Calculated properties

barium strontium titanium oxide (BaSrTi₂O₆) [No. 123], lattice fixed to that of BaSrHf₂O₆
functional: PBE
average nearest-neighbor distance: 2.239 Å
average of the 6 shortest interatomic distances from the Ti site: 2.085 Å

Co₅Cu₃ intermetallic [No. 187], lattice fixed to that of Co₅Pd₃
functional: PBE
average nearest-neighbor distance: 2.560 Å
average of the 12 shortest interatomic distances from the Cu site: 2.662 Å

yttrium barium copper oxide (YBa₂Cu₃O₇) [No. 47], shear strain of +0.75% between the [010] and [100] directions
functional: r2SCAN
average nearest-neighbor distance: 2.071 Å
minimum first-shell distance around Cu: 1.851 Å
maximum first-shell bond length around copper: 2.274 Å

HfZrGe₂O₈ [No. 89], (001)-plane biaxial strain: +2.4%, cell clamped out of plane
functional: PBEsol
average nearest-neighbor distance: 1.878 Å
minimum first-shell distance around Ge: 1.808 Å
maximum first-shell bond length around germanium: 1.808 Å

hexagonal RbMgF3 [P63/mmc], +2.4% biaxial strain in the (0001) plane, other dimensions held
functional: PBEsol
average nearest-neighbor distance: 2.205 Å
minimum first-shell distance around Rb: 2.900 Å
maximum first-shell bond length around rubidium: 3.080 Å

orthorhombic TiPd martensite, [010] axis strained by +4.5%, remaining dimensions unchanged
functional: PBE
average nearest-neighbor distance: 2.764 Å
minimum first-shell distance around Pd: 2.764 Å
maximum first-shell bond length around palladium: 2.958 Å

AgCuSn₂ intermetallic [No. 25], lattice fixed to that of AgCuAl₂
functional: PBEsol
average nearest-neighbor distance: 2.655 Å
average of the 12 shortest interatomic distances from the Sn site: 2.759 Å

Nb₃AsP₂ [No. 8], (010)-plane biaxial strain: +2%, cell clamped out of plane
functional: r2SCAN
average nearest-neighbor distance: 2.582 Å
minimum first-shell distance around P: 2.554 Å
maximum first-shell bond length around phosphorus: 2.604 Å

SnSi₅C₆ [No. 146], (0001)-plane biaxial strain: +1.6%, cell clamped out of plane
functional: PBEsol
average nearest-neighbor distance: 1.924 Å
minimum first-shell distance around Sn: 2.122 Å
maximum first-shell bond length around tin: 2.142 Å

PbGe₃O₈ [No. 65], lattice fixed to that of PbSn₃O₈
functional: PBE
average nearest-neighbor distance: 2.038 Å
average of the 6 shortest interatomic distances from the Ge site: 2.066 Å

GaSbBr₆, ultrathin sheet, under an in-plane biaxial strain of +1.5%
functional: PBE
average nearest-neighbor distance: 2.622 Å
thickness d from the bottommost to the topmost atom: 3.051 Å
minimum first-shell distance around Br: 2.589 Å
maximum first-shell bond length around bromine: 2.854 Å

lead cadmium arsenide (Pb₂CdAs₂) [No. 36], shear strain of +3% between the [100] and [001] directions
functional: PBE
average nearest-neighbor distance: 2.847 Å
minimum first-shell distance around Pb: 2.981 Å
maximum first-shell bond length around lead: 3.233 Å

LaCd₄ intermetallic [No. 139], shear strain of +1.8% between the [100] and [001] directions
functional: r2SCAN
average nearest-neighbor distance: 2.929 Å
minimum first-shell distance around Cd: 2.735 Å
maximum first-shell bond length around cadmium: 3.239 Å

Pb₆SSe₂Te₃ [No. 12], (001)-plane biaxial strain: +3.6%, cell clamped out of plane
functional: PBEsol
average nearest-neighbor distance: 3.129 Å
minimum first-shell distance around Se: 3.134 Å
maximum first-shell bond length around selenium: 3.142 Å

tantalum niobium carbide (Ta₄Nb₃C₇) [No. 166], (0001)-plane biaxial strain: +2%, cell clamped out of plane
functional: PBE
average nearest-neighbor distance: 2.262 Å
minimum first-shell distance around Nb: 2.268 Å
maximum first-shell bond length around niobium: 2.285 Å

RuFe3C4 [R3], +3.38% shear strain between [11-20] and [1-100]
functional: PBEsol
average nearest-neighbor distance: 1.886 Å
minimum first-shell distance around C: 1.867 Å
maximum first-shell bond length around carbon: 2.025 Å

SrRuO3 [I4/mcm], +1.5% uniaxial strain along [100], other dimensions held
functional: PBEsol
average nearest-neighbor distance: 2.093 Å
minimum first-shell distance around O: 1.978 Å
maximum first-shell bond length around oxygen: 1.986 Å

AlCu [R-3m], +1.5% uniaxial strain along [0001], other dimensions held
functional: PBE
average nearest-neighbor distance: 2.638 Å
minimum first-shell distance around Al: 2.638 Å
maximum first-shell bond length around aluminum: 2.781 Å

scandium aluminum nitride (ScAlN₂) [No. 8], [001] axis strained by +3%, remaining dimensions unchanged
functional: r2SCAN
average nearest-neighbor distance: 1.953 Å
minimum first-shell distance around Sc: 2.078 Å
maximum first-shell bond length around scandium: 2.173 Å

indium gallium arsenide (InGa₃As₄) [No. 38], (001)-plane biaxial strain: +4.5%, cell clamped out of plane
functional: r2SCAN
average nearest-neighbor distance: 2.548 Å
minimum first-shell distance around As: 2.511 Å
maximum first-shell bond length around arsenic: 2.672 Å

ZrTiTa₂Ir₄Si₄ [No. 6], (001)-plane biaxial strain: -3%, cell clamped out of plane
functional: PBE
average nearest-neighbor distance: 2.468 Å
minimum first-shell distance around Ti: 2.614 Å
maximum first-shell bond length around titanium: 2.970 Å

BiSbSe₃, ultrathin sheet, under an in-plane biaxial strain of +1%
functional: PBEsol
average nearest-neighbor distance: 2.853 Å
thickness d from the bottommost to the topmost atom: 6.844 Å
minimum first-shell distance around Sb: 2.797 Å
maximum first-shell bond length around antimony: 2.984 Å

Be₃GaPBi₂ [No. 187], lattice fixed to that of Be₃InPBi₂
functional: PBE
average nearest-neighbor distance: 2.480 Å
average of the 12 shortest interatomic distances from the Ga site: 3.660 Å

indium telluride (InTe) [No. 140], (001)-plane biaxial strain: +3%, cell clamped out of plane
functional: PBEsol
average nearest-neighbor distance: 3.007 Å
minimum first-shell distance around Te: 2.835 Å
maximum first-shell bond length around tellurium: 2.835 Å

barium bismuth tantalum oxide (Ba₂BiTaO₆) [No. 148], [0001] axis strained by +2%, remaining dimensions unchanged
functional: PBEsol
average nearest-neighbor distance: 2.184 Å
minimum first-shell distance around O: 2.003 Å
maximum first-shell bond length around oxygen: 2.003 Å

AuScZn₂ intermetallic [No. 225], lattice fixed to that of AuAgZn₂
functional: PBEsol
average nearest-neighbor distance: 2.702 Å
average of the 8 shortest interatomic distances from the Sc site: 2.702 Å

SrMnCoAs2 [I-4m2], +1.6% biaxial strain in the (001) plane, other dimensions held
functional: PBEsol
remark: doubtful
average nearest-neighbor distance: 2.526 Å
minimum first-shell distance around As: 2.339 Å
maximum first-shell bond length around arsenic: 2.339 Å

molybdenum rhenium sulfide (MoReS₄), ultrathin sheet, under an in-plane biaxial strain of -1.6%
functional: PBE
average nearest-neighbor distance: 2.394 Å
thickness d from the bottommost to the topmost atom: 3.327 Å
minimum first-shell distance around Mo: 2.407 Å
maximum first-shell bond length around molybdenum: 2.454 Å

Ge, sheet
functional: PBEsol
average nearest-neighbor distance: 2.343 Å
thickness d from the bottommost to the topmost atom: 0.000 Å
length of lattice vector a: 4.058 Å
average of the 3 shortest interatomic distances from the Ge site: 2.343 Å

gallium sulfide (GaS) [No. 187], lattice fixed to that of GaSe
functional: PBE+D3(BJ)
average nearest-neighbor distance: 2.402 Å
average of the 3 shortest interatomic distances from the S site: 2.402 Å

Ge2SbGaTe5 [P3m1], +3% biaxial strain in the (0001) plane, other dimensions held
functional: rev-vdW-DF2
average nearest-neighbor distance: 2.969 Å
minimum first-shell distance around Sb: 3.034 Å
maximum first-shell bond length around antimony: 3.225 Å

Ge2Al2Te5 [P-3m1], on the lattice of Ge2Ga2Te5
functional: rVV10
average nearest-neighbor distance: 2.907 Å
average of the 3 shortest interatomic distances from the Al site: 2.771 Å